First-principles data

RPBE//r2SCAN+rVV10 gives the reaction 1/2 Cl2(g) → Cl(surface) on initially bare Ru(10-10), after adsorbing 17.4 Cl per nm² (0.92 nm² cell) (remark: r2SCAN+rVV10 missed its lab check; a rebuilt layer, which a real surface needn't reach; its electronic state is in doubt; r2SCAN+rVV10's magnetism here may be an artefact) a mean reaction energy (from zero up to this coverage) of -0.98 eV and a mean reaction energy (from 13.1 per nm² up to this coverage) of -0.13 eV.